Computed values

[DFT (LDA)] AlB2-type MgB₂(112̄0) surface, film thickness 6.1 Å: avg. NN distance r_NN = 1.880 Å, separation of the film's two opposite outermost atomic planes = 4.755 Å, smallest interatomic separation = 1.570 Å
[DFT-PBEsol] intermetallic AgCuAl₂(110) surface (P4mm), film thickness 4.0 Å: avg. NN distance r_NN = 2.596 Å, separation of the film's two opposite outermost atomic planes = 2.142 Å, smallest interatomic separation = 2.477 Å
[DFT-PBE] intermetallic ReRu(101̄0) surface (P3̄m1), film thickness 9.5 Å: avg. NN distance r_NN = 2.644 Å, separation of the film's two opposite outermost atomic planes = 7.726 Å, smallest interatomic separation = 2.630 Å
[DFT-PBEsol] titanium oxide (TiO₂) (P6₂22), (101̄1) facet, film thickness 3.9 Å: avg. NN distance r_NN = 1.863 Å, separation of the film's two opposite outermost atomic planes = 1.999 Å, smallest interatomic separation = 1.859 Å
[DFT-PBE] Co(110) surface (Fm3̄m), film thickness 5.0 Å: avg. NN distance r_NN = 2.397 Å, separation of the film's two opposite outermost atomic planes = 3.457 Å, smallest interatomic separation = 2.397 Å
[PBE+D3(BJ)] Sn4S5Se3 (P3m1), sheet, 2 layers: avg. NN distance r_NN = 2.622 Å, height difference Δz between the highest and lowest atoms = 9.004 Å, mean interlayer distance = 5.911 Å
[DFT-PBE] titanium molybdenum carbide (TiMoC) (P3m1), (112̄0) facet, film thickness 4.5 Å: avg. NN distance r_NN = 2.039 Å, separation of the film's two opposite outermost atomic planes = 2.995 Å, smallest interatomic separation = 2.004 Å
[DFT-r2SCAN] antifluorite Mg₂Ge(111) surface (Fm3̄m), film thickness 14.7 Å: avg. NN distance r_NN = 2.725 Å, separation of the film's two opposite outermost atomic planes = 12.49 Å, smallest interatomic separation = 2.679 Å
[DFT-PBE] Ti, (101̄0)-cut slab, approximately 11 Å thick, with Al on the outermost Ti sites: avg. NN distance r_NN = 2.637 Å, height difference Δz between the highest and lowest atoms = 9.088 Å, nearest-neighbor distance between a substituted site and the rest of the film = 2.667 Å
[PBE+D3(BJ)] MoSSe (P3̄m1), 2D sheet, 2L: avg. NN distance r_NN = 2.445 Å, height difference Δz between the highest and lowest atoms = 9.402 Å, mean interlayer distance = 6.100 Å
[DFT-PBE] antifluorite Mg₂Sn(111) surface (Fm3̄m), film thickness 7.9 Å: avg. NN distance r_NN = 2.883 Å, separation of the film's two opposite outermost atomic planes = 5.297 Å, smallest interatomic separation = 2.833 Å
[DFT-r2SCAN] AgInS2 (Pna21), (100) surface, 10.5 Å film: avg. NN distance r_NN = 2.440 Å, separation of the film's two opposite outermost atomic planes = 8.924 Å, smallest interatomic separation = 2.388 Å